Simulation summary

* the reaction CHCHCCH2O* → CHCHCCHO* + H* on Ru(10-15): r2SCAN+rVV10//rev-vdW-DF2 (remark: the same calculation in rev-vdW-DF2 missed its lab check) activation energy (Ea) relative to the adsorbed reactant state 0.68 eV
* amorphous SiO2 (densified), reaction Si-O + HF → Si-F + H-O of one molecule with one Si-O bond, site selected for a low-lying product state, Si–O distance 1.64 Å, first shell of 4 O for the attacked Si and 2 Si for the leaving O, Si–O–Si = 123°: transition-state theory on r2SCAN+rVV10 (remark: not checked against measurements; the glass is a bond-switching model; may be several orders of magnitude too high; a higher saddle may lie on the way; no tunnelling or back reaction) log10 of the rate constant in s⁻¹ from the pre-reaction complex at 25 °C 5.6, log₁₀ k_eff (effective rate per bond in s⁻¹, equilibrium with 1 bar gas, 25 °C) -2.9
* Σ75 (7-51)[11-2] symmetric tilt grain boundary in fcc Rh: RPBE (remark: the same calculation in r2SCAN missed its lab check) excess energy of the grain boundary per unit area 1.237 J/m2
* the reaction CH2CCHC* + O* → CHCCHC* + OH* on Ir(111): optB88-vdW//rev-vdW-DF2 (remark: the same calculation in rev-vdW-DF2 missed its lab check; a much lower path may exist) transition-state energy relative to the separately adsorbed reactants 1.58 eV